Computed values

With r2SCAN meta-GGA, we obtain for orthorhombic HfVGe2 (hafnium vanadium germanide) (Imm2) a D(E) averaged from about 0.2 eV below to about 0.2 eV above EF of 0.788 states/eV per atom, an average Fermi velocity of 2.389 10⁵ m/s, a Drude plasma energy ħω_p averaged over directions of 3.002 eV and a directionally averaged resistivity–mean free path product of 17.58 10⁻¹⁶ Ω m².
Calculations on HfZr2TiN4 (Pmmm) with DFT (PBEsol) yield a Debye temperature (elastic) of 651.7 K.
With MS-PBEl, we obtain for hexagonal HfSe (hafnium selenide) (P63/mmc) a volume per atom of 18.9 Å³ per atom.
With MACE-MPA-0 (machine-learned potential), we obtain for hexagonal cobalt carbodiimide (P63/mmc) (remark: without LO-TO splitting) a highest Γ-point phonon frequency of 1917 cm-1.
Calculations on orthorhombic Sc3AlSi2 (scandium aluminum silicide) (Immm) (+3.38% shear strain between [100] and [010]) with r2SCAN meta-GGA (remark: without LO-TO splitting) yield a highest Γ-point phonon frequency of 389 cm-1.
With rSCAN, we obtain for hexagonal barium disilicide (P6/mmm) (-3% biaxial strain in the (11-20) plane) a D(E) averaged from about 0.2 eV below to about 0.2 eV above EF of 0.533 states/eV per atom and an average Fermi velocity of 5.829 10⁵ m/s.
With r2SCAN meta-GGA, we obtain for rhombohedral Mg2BeHgS4 (magnesium beryllium mercury sulfide) (R3m) a lowest optical phonon frequency at Γ (imaginary shown as negative) of 16.18 cm-1.
Calculations on tetragonal magnesium boron nitride (P4/mmm) (+1.5% biaxial strain in the (001) plane) with HSE06 hybrid DFT yield a cell length a of 3.127 Å, a length of lattice vector c of 7.811 Å, a ρ of 2.735 g/cc, a mean nearest-neighbour (NN) spacing of 1.749 Å, a minimum first-shell coordination distance d_min of B of 1.339 Å and a longest B bond length in the first coordination shell of 1.339 Å. In experiments on Mg3BN3 (hexagonal, Mg3BN3(I), low-pressure phase, P63/mmc), the density is 2.4 g/cm³ (calculated from lattice parameters).
Calculations on hexagonal Ca-Cu-Zn compound CaCu2Zn3 (P6/mmm) with HISS yield a D(E) averaged from about 0.2 eV below to about 0.2 eV above EF of 0.341 states/eV per atom.
Calculations on cubic Mg-Ti-Pt-Zn compound MgTiPtZn (F-43m) with PET-OMat-S (machine-learned potential) (remark: without LO-TO splitting) yield a highest Γ-point phonon frequency of 286 cm-1.
Calculations on monoclinic ordered Sn0.4Ge0.6 (C2/m) with optB86b-vdW (remark: doubtful: it includes the strain energy of another functional's geometry) yield a formation energy of 0.04 eV atom⁻¹.
With DFT (PBEsol), we obtain for tetragonal Au-In compound AuIn2 (P4/mmm) (remark: doubtful) a phonon-limited in-plane resistivity ρab at 300 K of 16.63 μΩ·cm. Measurements on AuIn2 (Fm-3m) find a resistivity of 6.3 μΩ cm (273 K).
With r2SCAN meta-GGA, we obtain for cubic Rh-Pt compound RhPt (Pm-3m) a volume per atom of 14.8 Å³ per atom.
Calculations on MgNbGa2 (P4/mmm) with HSE06 hybrid DFT yield a formation energy of -0.22 eV atom⁻¹.
With r2SCAN+rVV10, we obtain for orthorhombic CsNaLi4AsP (Pmm2) an effective mass of electrons of 0.30 m0.
With DFT-LDA, we obtain for hexagonal Ta-Cu compound TaCu3 (P-6m2) a D(E) averaged from about 0.2 eV below to about 0.2 eV above EF of 0.518 states/eV per atom and an average Fermi velocity of 5.491 10⁵ m/s.